With optB88-vdW//rev-vdW-DF2, we obtain for the dissociation of adsorbed MoOBr4 into adsorbed MoOBr3 and Br on Mo/N-terminated β-Mo2N(001) (remark: this method puts whole depositions too far uphill) a surface reaction energy ΔE, each adsorbate in its own cell of -1.12 eV.
Calculations on a Ga atom (neighbours O at 1.85, 1.87, 1.93 and 1.96 Å; nearest metal Ga at 2.85 Å; 2.28 Å from the defect) at an O vacancy holding one H (charge 0; as H on metal; the missing O was bonded to 3 Ga; nearest metals Ga at 1.7 Å, Ga at 2.2 Å, Ga at 2.3 Å, Zn at 3.2 Å and Ga at 3.5 Å) in amorphous Ga-Zn oxide (Ga:Zn = 5:1) with HSE06 on r²SCAN geometries (remark: not checked against measurements; a learned potential made the glass; this method's Ga and In couplings were 30 to 70% too small in two measured radicals; the isotropic part lacks core polarization; this form is never the stable one in HSE06) yield an isotropic hyperfine coupling a_iso of gallium-69 of 277 MHz, a ⁶⁹Ga principal HFCC (smallest in magnitude) of 254 MHz, a principal value of A(⁶⁹Ga) with the second-largest magnitude of 255 MHz and a largest-magnitude principal value of the ⁶⁹Ga hyperfine tensor of 320 MHz.
With rev-vdW-DF2, we obtain for surface decomposition of CH3OH* to CH3O* + H* on the Al termination of RuAl(100) (remark: this method missed its lab check) a reaction barrier measured from the adsorbed reactant of 0.32 eV and an energy of the activated complex relative to the reactant in the gas phase of -0.45 eV.
With RPBE, we obtain for diffusion of the Al vacancy along the metastable form of the coincidence interface of Al3Sc(111) with N-terminated wurtzite AlN(000-1) (surface cell ratio 4:13, misorientation 13.9°, ε1 = 3.2% and ε2 = 3.2% in AlN) (remark: the same calculation in r2SCAN missed its lab check; an idealized interface; the clean interface may be only metastable) a migration energy barrier in the [10-1] direction of 1.22 eV, a migration energy barrier in the [-12-1] direction of 1.22 eV, a migration barrier along the easiest direction, referenced to bulk of 0.31 eV and a migration barrier in the easiest direction minus the bulk's, plus the segregation energy of -0.67 eV.
Calculations on the reactant complex of the gas-phase reaction Si(CH3)3(NHSi(CH3)3) + cyclo[OSiH2OSiH2] → Si(CH3)3(NHSiH2OSiH2OSi(CH3)3) (singlet; second reactant: a molecular model of a siloxane ring of two Si; surface modeled: silica) with ωB97X-D3(BJ) yield a separation of the silicon and nitrogen atoms between which the reaction forms a bond of 2.20 angstrom and a silicon-nitrogen bond order from Mayer analysis for the bond that the reaction forms of 0.42.
With harmonic transition-state theory on rev-vdW-DF2, we obtain for RhCl2* → RhCl* + Cl* on Rh(211) precovered with 5.6 CO/nm² (in-plane cell area 1.07 nm²) (remark: this method missed its lab check on clean surfaces' barriers) a log10 of the rate constant of the forward reaction in s⁻¹ at 200 °C of 8.5, a log10 of the rate constant of the forward reaction in s⁻¹ at 300 °C of 9.2, a log10 of the rate constant of the forward reaction in s⁻¹ at 400 °C of 9.7 and a lg(k_rev/s⁻¹) at 300 °C, site-normalised, unit coverages of 9.6.
With r²SCAN ΔSCF on r²SCAN+rVV10 geometries, we obtain for a Cl atom (bonded to 2 Zr of the surface) of reacted Cl2 (split into Cl (on O) and Cl (on Zr)) on pristine monoclinic ZrO2(-111) (θ = 0.75 nm⁻²) (remark: its lab check passed, but had no case like this; other products may be lower) a binding energy Eb of the chlorine 2p3/2 level with respect to the vacuum level of the surface without adsorbates (calibrated to one measured line) of 203.23 eV.
With B2GP-PLYP-D3(BJ)//ωB97X-D3(BJ), we obtain for the gas-phase dissociation GaH3(OMe2) → GaH3 + Me2O (remark: not checked against measurements) a bond dissociation energy at 0 K of 0.68 eV.
Calculations on P21/c ZrO2 with 3.12% of the cations replaced by Cd, charge-balanced by O vacancies at 1.56% site concentration (0 GPa, Zr31CdO63 quasirandom supercell, single configuration) with DFT-LDA yield a direction-averaged clamped-strain static permittivity of 19.3, a minimum principal value of the static relative permittivity tensor at fixed strain of 15.9, an intermediate principal static κ at fixed strain of 20.2 and a largest eigenvalue of the static dielectric tensor at fixed strain of 21.7.
With ωB97M-V//ωB97X-D3(BJ), we obtain for gaseous GeF3(thf) (name: trifluoro(tetrahydrofuran)germanium) (remark: not checked against measurements) an adiabatic ionization potential of 6.67 eV.
Calculations on the reaction CHNH* → CNH* + H* on Al-terminated γ-TiAl(110) with rev-vdW-DF2 yield a dTS(C-H), breaking bond of 1.61 angstrom, an imaginary frequency of the transition state (magnitude, rigid slab) of 795 cm^-1, a net charge on the adsorbate at the saddle point (Bader partitioning) of -2.32 e and a ΔZPE‡ (forward) of -0.13 eV.
With HSE06 on r²SCAN+rVV10 geometries, we obtain for t-ZrO2:Sr (P42/nmc) with 9.38% Sr on the cation sublattice and 4.69% charge-compensating V_O on the O sublattice (0 GPa, Zr29Sr3O61 quasirandom supercell, single configuration) (remark: not checked against measurements; the tetragonal cell is distorted, and is tetragonal only on average; nearer to cubic than to tetragonal) an offset of the highest occupied level from that of the polar Pca2_1 phase, aligned at the anions of -0.01 eV and a ΔE_CBM vs polar Pca21 phase (anion alignment) of 0.05 eV.
With RPBE, we obtain for the Σ59 (553)[1-10] symmetric tilt grain boundary in rock-salt HfN (remark: not checked against measurements; a lower structure may exist; may depend on the cell's size) an excess energy of the grain boundary per unit area of 1.665 J m-2.
Calculations on random substitution of silicon by phosphorus in CoSi (cobalt monosilicide) [P2_13] (6% of Si sites, equivalent to 3.1 per 100 total lattice sites) with GGA-PBEsol yield a theoretical density of 6.89 g/cm^3 and a ΔV/V0 vs. the defect-free crystal with equal site count (uncertainty ≥ 0.5 percentage points) of -0.3 %.
With ωB97X-D3(BJ), we obtain for gaseous Al(CH3CH(CH3)O)(SiH2CH3)(CH3) an electric dipole moment of 0.94 D.
Calculations on a Ru dopant on an Al site in sapphire (aluminum oxide) (total magnetization (μB): 2 for q = +1, 1 for q = 0) with HISS yield a mass-weighted lattice relaxation ΔQ between the +1 and 0 charge states of 0.95 amu^½ Å and a maximum ionic displacement between the +1 and 0 charge states of 0.10 angstrom.